Calculated properties

Crystal; Space group; System; Functional; Result
Sc2Ge2Te5; No. 164; -1.2% uniaxial deformation along [0001]; rev-vdW-DF2; "lattice constant a 4.179 Å; lattice constant c 16.86 Å; density 5.687 g/cm³; mean distance to the nearest neighbour 2.913 Å; shortest distance from Ge to its first shell of neighbours 2.959 Å; longest distance from Ge to its first shell of neighbours 2.989 Å"
strontium manganese germanide (SrMn9Ge2); No. 141; -; PBE; "lattice constant a 10.10 Å; lattice constant c 6.427 Å"